Q: What does DFT (r2SCAN) give for Cd2Sn2SiO8 (C2/m) (under 7.5 GPa)?
A: The maximum distance from Sn to its first-shell neighbors is 2.259 Å and the volume change is -6.677 %.

Task: estimate the DFT (r2SCAN) result for HfSn3O8 (P2) (under 6 GPa).
Answer: maximum distance from Sn to its first-shell neighbors 2.104 Å and volume change -2.834 %

Task: estimate the r²SCAN+rVV10 result for beta-SnS (Cmcm) (+0.8% uniaxial strain along [010]).
Answer: maximum distance from Sn to its first-shell neighbors 2.891 Å and strain averaged over the two transverse directions -0.071 %

Task: estimate the HSE06+D3 result for HfSn2S2Se4 (Cm) (+1.6% uniaxial strain along [010]).
Answer: maximum distance from Sn to its first-shell neighbors 2.729 Å and strain averaged over the two transverse directions -0.443 %

Q: What does DFT (r2SCAN) give for Pb2Sn2S3Te (Pmm2)?
A: The maximum distance from Sn to its first-shell neighbors is 3.316 Å.

Task: estimate the DFT (r2SCAN) result for Hf4ZrSnN8 (Amm2).
Answer: maximum distance from Sn to its first-shell neighbors 2.371 Å

Q: What does r²SCAN+rVV10 give for SnC2N2Se2 (P-1)?
A: The maximum distance from Sn to its first-shell neighbors is 2.281 Å.

Task: estimate the DFT (r2SCAN) result for Y4CoNi3Sn2 (Cm) (-1% (010) biaxial strain).
Answer: maximum distance from Sn to its first-shell neighbors 2.744 Å and strain along the (010) plane normal 1.151 %

Q: What does DFT (r2SCAN) give for ε-Cu3Sn (Pmmn)?
A: The maximum distance from Sn to its first-shell neighbors is 2.766 Å.

Task: estimate the DFT (r2SCAN) result for Pd4Cu3Sn2 (C2/m) (+2% (100) biaxial strain).
Answer: maximum distance from Sn to its first-shell neighbors 2.978 Å and strain along the (100) plane normal -1.588 %

Task: estimate the r²SCAN+rVV10 result for Sn3O4 (P21/c) (-3% (100) biaxial strain).
Answer: maximum distance from Sn to its first-shell neighbors 2.105 Å and strain along the (100) plane normal 1.914 %

Q: What does DFT (r2SCAN) give for η-AuSn4 (Ccce) (uniaxial strain ε = +1% along [010])?
A: The maximum distance from Sn to its first-shell neighbors is 3.078 Å and the strain averaged over the two transverse directions is -0.314 %.